DFT results

- clean (010)-oriented NiSi surface (Pnma convention, b shorter than a and c), C atom (bonded to 3 H and Si; one of 2 alike) of intact adsorbed SiMe2Cl2, 0.89 nm⁻² coverage: RPBE ΔSCF on r2SCAN+rVV10 geometries (remark: its lab check passed, but had no case like this; the thin slab distorts; the surface is metastable, as it has a lower form; at best metastable, as a reacted form is lower; the hole is probably overscreened in this small cell) binding energy of the C 1s photoemission line (zero at the Fermi level, calibrated using one measured line) 285.02 eV
- Mo3Si (space group Pm-3n), He trapped at a vacancy of Si, He next to 2 Mo and 4 Si, one Mo atom moved from its own site to a site of Si, including the vacancy's formation, He taken from He gas, removed Si referred to the pure element: RPBE on rescaled r2SCAN geometries (remark: not checked against measurements) solution energy E_sol excluding zero-point energy 5.85 eV, solution energy including r2SCAN zero-point energy 5.94 eV
- cubic gallium(III) arsenide, pair made of oxygen on the arsenic site and an arsenic vacancy, M_tot = 1 μ_B at q = +1, M_tot = 0 μ_B at q = 0, metastable state at q = +1: HISS (remark: one charge is never the lowest (negative U)) total mass-weighted distortion ΔQ (+1/0) 10.51 amu^½ Å, maximum atomic displacement between charge states +1 and 0 0.86 angstrom
- interstitial N hopping along the Σ5 (310)[001] symmetric tilt grain boundary in RhAl with the CsCl structure: RPBE (remark: not checked against measurements) migration barrier Em, [001] direction 0.45 eV, migration barrier Em, [1-30] direction 2.20 eV, minimum migration barrier over directions, relative to the bulk value 0.30 eV, migration barrier in the easiest direction minus the bulk's, plus the segregation energy -2.14 eV
- wurtzite gallium(III) nitride, pair made of beryllium on the gallium site and magnesium on the gallium site, total spin moment of 0 μB in the 0 charge state and 1 μB in the -1 charge state: DD-r2SCAN (remark: one charge is never the lowest (negative U); the spin is unsure; one vibration describes it poorly; the carrier changes its orbital on the way; from an extrapolated curve; such barriers missed their lab check, and real ones can be far lower) ΔEb for electron capture, q = 0 (classical, from potential energy curves along the configuration coordinate) 0.01 eV
- alpha-cristobalite SiO2 (101) surface carrying 4.9 × 10¹⁴ single silanols/cm², band of the antisymmetric Ru-C stretch of CH bonded to two C and Ru (mixed with the skeletal bend at CH bonded to two C and Ru; one mode per cell) at the reacting site before the step O-Ru(C5H5)* + H2O + H2O → O-Ru(OH)* + CpH + H2O (earlier: RuCp2 binds at O-H and loses Cp as CpH), cell area 1.6 nm²: PBEsol (remark: such values missed their lab check in r2SCAN+rVV10) harmonic vibrational frequency 483 cm⁻¹
- splitting of the silicon model compound SiF3-Si(OH)3 at the Si-Si bond by HF in water, microsolvated by 3 extra waters, 1 mol/L etchant, associative route: LC-ωPBE-D3(BJ)/SMD//B3LYP-D4 (remark: this method missed its lab check; in ωB97M-V/SMD it lies below a neighboring minimum, so is no barrier from that side) Gibbs free energy change at 25 °C from the isolated reactants to the third transition state (transfer of hydrogen) 78.9 kJ/mol
- wurtzite Al0.67Sc0.33N(0001) capacitor with short-circuited Ir(111) electrodes, 8 cation planes thick, ordered alloy with zigzag chains of the rarer cation, fcc Ir strained to fit the film, abrupt single-domain model, polarized from bottom to top, with one N vacancy in the outermost layer at the bottom interface, one per 55 Å², neutral cell, planes counted from the interface that the polarization points away from: r2SCAN+rVV10 (remark: not checked against measurements) cation–anion polar displacement along the film normal in cation plane 7 0.53 angstrom, cation–anion polar displacement along the film normal in cation plane 8 0.55 angstrom
- gas-phase proton-transfer reaction AlH(CH3)Cl + HCl → AlHCl2 + CH4: transition-state theory with Eckart tunneling on PBE0-D3(BJ)//ωB97X-D3(BJ) (remark: the same calculation in ωB97M-V missed its lab check on rates) log10 of the high-pressure-limit rate constant (cm³ molecule⁻¹ s⁻¹) at 100 °C -13.0, log10 of the high-pressure-limit rate constant (cm³ molecule⁻¹ s⁻¹) at 200 °C -13.0, log10 of the high-pressure-limit rate constant (cm³ molecule⁻¹ s⁻¹) at 300 °C -13.0, log10 of the high-pressure-limit rate constant (cm³ molecule⁻¹ s⁻¹) at 400 °C -13.0
- α-aluminum oxide (space group R-3c), carbon on the oxygen site, q = +4, C displaced from the lattice site on relaxation, similar to a vacancy–interstitial complex: PBEsol (partly with r2SCAN force constants) + T-matrix (remark: not checked against measurements; the defect's scattering is probably a little low; a charged defect's resonance can depend on the cell's size) first (lowest) phonon-scattering resonance frequency, from phase shifts, whether sharp or broad 4.6 THz
- lithium- and vanadium-codoped wurtzite AlN, with 8.33% and 8.33% of cation sites occupied, respectively, fully relaxed, single Al40Li4V4N48 SQS: r2SCAN+rVV10 effective coordination number of Al 3.9
- monoclinic ZrO2 (space group P21/c), Nb on Zr's site next to Sr on Zr's site, charge 0, spin 1/2, about C1 symmetry, nucleus: Zr with 7 O at 1.98 to 2.49 Å, 2.1 Å from the atom with the most spin: HSE06 (remark: this charge is never the stable one; the isotropic part is numerically unsure by about 3 MHz; the isotropic part lacks core polarization) ⁹¹Zr principal hyperfine coupling constant of smallest magnitude 13.4 MHz, ⁹¹Zr principal hyperfine coupling constant of intermediate magnitude 15.5 MHz, ⁹¹Zr principal hyperfine coupling constant of largest magnitude 16.8 MHz
- a Ga vacancy near the interface of HfO2 on GaN(0001), 3.5 Å into the GaN from interface 1, the Ga face, (0001), of GaN against HfO2, at a site bonded to 4 N, Fermi level at the VBM of GaN, against α-Ga: HISS (remark: one site in one model; the defect moves or rebonds away from this site; includes a wider rearrangement of the stack; not converged with the cell's size; an unsure charge correction; a hybrid's energy for a metal is a doubtful reference; not checked against measurements) formation energy, charge state +4 0.90 eV
- 4H-SiC(0001) slab with one OH adsorbed on every first-layer Si atom, band of the Si-O stretch of OH bonded to Si (the lower in wavenumber of 2 such; 10 modes per cell) at the reacting site before the step O-H* + HfCl4 → O-HfCl3* + HCl, cell area 1.0 nm²: PBEsol (remark: not checked against measurements; an idealized termination) IIR per cell (E ⊥ surface) 0.6 km/mol
- amorphous In-Ga-Zn-O (In:Ga:Zn = 1:3:6), O atom (bonded to 1 Ga and 3 Zn; 3.24 Å from the defect) at an O vacancy with one H 2.5 Å away (charge -1; as H on metal; the missing O was bonded to 1 Ga and 2 Zn; the metals nearest to the vacant site are Zn at 1.3 Å, Ga at 1.7 Å, Ga at 2.8 Å, Zn at 2.9 Å and Zn at 3.4 Å): LAK on r2SCAN geometries (remark: such values missed their lab check; a learned potential made the glass; metals trap two of the electrons, and in HSE06 such forms are almost never as stable as charge +1) ¹⁷O C_Q 4.29 MHz
- single I atom on RuSi (CsCl type) (110) terminated by both Ru and Si, with 12.3 preadsorbed O per nm², surface cell area 0.97 nm²: rev-vdW-DF2 (remark: the surface itself rearranges; the layer rearranges into a lower form than its reference; the layer has a lower arrangement that the search missed; the search may have missed a lower arrangement of the layer; may include a further rebuilding of the surface) shortest interfacial I–Si bond, adsorbate I to surface Si 2.92 angstrom, shortest interfacial I–Ru bond, adsorbate I to surface Ru 2.94 angstrom